{"formula": "the gas-phase dissociation Te(iPr)2⁺ → Te(iPr)⁺ + iPr", "xc": "ωB97M-V//ωB97X-D3(BJ)", "remark": "not checked against measurements", "D(0 K) [eV]": 2.69}
{"formula": "the gas-phase dissociation SiCl3(OCH2CF3)⁺ → SiCl3⁺ + OCH2CF3", "xc": "ωB97M-V//ωB97X-D3(BJ)", "remark": "not checked against measurements", "D(0 K) [eV]": 1.83}
{"formula": "the gas-phase dissociation HCNH⁺ → NH⁺ + CH", "case": "parent molecule: iminomethyl radical", "xc": "ωB97M-V//ωB97X-D3(BJ)", "remark": "not checked against measurements; a ground state's spin is unsure", "D(0 K) [eV]": 13.39}
{"formula": "gas-phase dissociation GeCl2(NH3)⁻ (in loosely held pieces) → GeCl(NH3)⁻ (as loosely held pieces) + Cl", "xc": "ωB97M-V//ωB97X-D3(BJ)", "remark": "not checked against measurements", "D(0 K) [eV]": 4.30}
{"formula": "gas-phase reaction MgCl(NCO)⁻ → MgCl + NCO⁻", "xc": "ωB97M-V//ωB97X-D3(BJ)", "remark": "not checked against measurements", "D(0 K) [eV]": 2.31}
{"formula": "anion dissociation (HfHF2⁻ → HfHF + F⁻, gas phase)", "xc": "ωB97M-V//ωB97X-D3(BJ)", "remark": "not checked against measurements; spin-contaminated", "D(0 K) [eV]": 4.48}
{"formula": "gas-phase dissociation SnCl3(OtBu)⁺ → SnCl2(OtBu)⁺ + Cl", "xc": "ωB97M-V//ωB97X-D3(BJ)", "remark": "not checked against measurements; the ion is at best metastable", "D(0 K) [eV]": 2.14}
{"formula": "the gas-phase dissociation Ge(NHMe)4⁺ → Ge(NHMe)3⁺ + NHMe", "xc": "ωB97M-V//ωB97X-D3(BJ)", "remark": "not checked against measurements", "D(0 K) [eV]": 1.37}
{"formula": "gas-phase dissociation NMe2Pr⁺ → (CH3)2NCH2CH2 + CH3⁺", "case": "parent molecule: N,N-dimethylpropylamine", "xc": "ωB97M-V//ωB97X-D3(BJ)", "remark": "not checked against measurements", "D(0 K) [eV]": 5.98}
{"formula": "gas-phase dissociation Co(MeCp)(CO)2⁻ → Co(CO)2⁻ + MeCp", "xc": "ωB97M-V//ωB97X-D3(BJ)", "remark": "not checked against measurements; the double hybrid and the other functionals disagree; spin-contaminated; a ground state's spin is unsure", "D(0 K) [eV]": 3.12}
{"formula": "dissociation of gas-phase WHF4⁺ into WHF3⁺ and F", "xc": "ωB97M-V//ωB97X-D3(BJ)", "remark": "not checked against measurements", "D(0 K) [eV]": 4.50}
{"formula": "gas-phase dissociation FeCp(SiH3)(CO)⁺ (rearranged) → FeCp(SiH3)⁺ (rearranged) + CO", "xc": "ωB97M-V//ωB97X-D3(BJ)", "remark": "not checked against measurements; a ground state's spin is unsure", "D(0 K) [eV]": 1.16}
{"formula": "gas-phase release of a singly charged oxygen cation from HNO⁺ to form NH", "xc": "ωB97M-V//ωB97X-D3(BJ)", "remark": "not checked against measurements; unsure, as CCSD(T) disagrees", "D(0 K) [eV]": 8.77}
{"formula": "gas-phase release of a singly charged nitrogen cation from BrCN⁺ to form CBr", "case": "parent molecule: cyanogen bromide", "xc": "ωB97M-V//ωB97X-D3(BJ)", "remark": "not checked against measurements", "D(0 K) [eV]": 10.98}
{"formula": "the gas-phase dissociation C6F14⁻ (much stretched) → CF3CF2CF2CF2CF2CF2 + F⁻", "case": "parent molecule: perfluorohexane", "xc": "ωB97M-V//ωB97X-D3(BJ)", "remark": "not checked against measurements", "D(0 K) [eV]": 2.08}
{"formula": "removal of one neutral hydrogen atom from gaseous RhH2Cl⁻ to leave RhHCl⁻", "xc": "ωB97M-V//ωB97X-D3(BJ)", "remark": "not checked against measurements", "D(0 K) [eV]": 2.88}
{"formula": "anion dissociation (NbBr2⁻ → NbBr + Br⁻, gas phase)", "xc": "ωB97M-V//ωB97X-D3(BJ)", "remark": "not checked against measurements; a ground state's spin is unsure", "D(0 K) [eV]": 2.66}
{"formula": "gas-phase dissociation WF5(NEtMe)⁺ → WF5⁺ + NEtMe", "xc": "ωB97M-V//ωB97X-D3(BJ)", "remark": "not checked against measurements; the ion is at best metastable", "D(0 K) [eV]": 3.09}
{"formula": "the gas-phase dissociation PH2(OSiMe3)⁺ → PH(OSiMe3)⁺ + H", "xc": "ωB97M-V//ωB97X-D3(BJ)", "remark": "not checked against measurements", "D(0 K) [eV]": 2.23}
{"formula": "the gas-phase dissociation CBr3I⁺ (rearranged) → CBr2I + Br⁺", "xc": "ωB97M-V//ωB97X-D3(BJ)", "remark": "not checked against measurements; the ion is at best metastable", "D(0 K) [eV]": 4.41}
{"formula": "Mg⁺ formation from Mg(SH)⁺ via SH loss in the gas phase", "xc": "ωB97M-V//ωB97X-D3(BJ)", "remark": "not checked against measurements", "D(0 K) [eV]": 2.33}
{"formula": "gas-phase dissociation HNEtMe⁺ → NEtMe⁺ (rearranged) + H", "case": "parent molecule: ethylmethylamine", "xc": "ωB97M-V//ωB97X-D3(BJ)", "remark": "not checked against measurements", "D(0 K) [eV]": 1.05}
{"formula": "gas-phase dissociation Zr(NCO)(OMe)3⁻ → Zr(NCO)(OMe)2⁻ + OCH3", "xc": "ωB97M-V//ωB97X-D3(BJ)", "remark": "not checked against measurements", "D(0 K) [eV]": 4.27}
{"formula": "splitting of Ru(CO)2(N2)⁺ in vacuum into neutral Ru(CO)2 and the N2 cation", "xc": "ωB97M-V//ωB97X-D3(BJ)", "remark": "not checked against measurements; unsure, as CCSD(T) disagrees", "D(0 K) [eV]": 9.71}
{"formula": "the gas-phase dissociation GaMeI⁻ → GaI⁻ + CH3", "xc": "ωB97M-V//ωB97X-D3(BJ)", "remark": "not checked against measurements", "D(0 K) [eV]": 2.56}
{"formula": "the gas-phase dissociation Fe(CO)3⁺ → Fe(CO)2⁺ + CO", "xc": "ωB97M-V//ωB97X-D3(BJ)", "remark": "not checked against measurements; unsure, as CCSD(T) disagrees", "D(0 K) [eV]": 0.79}
{"formula": "gas-phase dissociation TaCl4(OMe)⁻ → TaCl3(OMe) + Cl⁻", "xc": "ωB97M-V//ωB97X-D3(BJ)", "remark": "not checked against measurements", "D(0 K) [eV]": 2.51}
{"formula": "gas-phase fragmentation of the loose ion–neutral complex NBr2⁻ to Br⁻ + NBr", "xc": "ωB97M-V//ωB97X-D3(BJ)", "remark": "not checked against measurements", "D(0 K) [eV]": 0.56}
{"formula": "gas-phase dissociation GaMe(NMe2)⁻ → GaMe + NMe2⁻", "xc": "ωB97M-V//ωB97X-D3(BJ)", "remark": "not checked against measurements", "D(0 K) [eV]": 2.28}
{"formula": "gas-phase dissociation hmds⁻ → (CH3)2SiNSi(CH3)3 + CH3⁻", "case": "parent molecule: bis(trimethylsilyl)aminyl radical", "xc": "ωB97M-V//ωB97X-D3(BJ)", "remark": "not checked against measurements", "D(0 K) [eV]": 4.16}
{"formula": "gas-phase release of a singly charged chlorine cation from NbF2Cl3⁺ to form NbF2Cl2", "xc": "ωB97M-V//ωB97X-D3(BJ)", "remark": "not checked against measurements", "D(0 K) [eV]": 5.43}
{"formula": "the gas-phase dissociation Si(NMe2)(OH)⁺ → Si(OH)⁺ + NMe2", "xc": "ωB97M-V//ωB97X-D3(BJ)", "remark": "not checked against measurements", "D(0 K) [eV]": 2.15}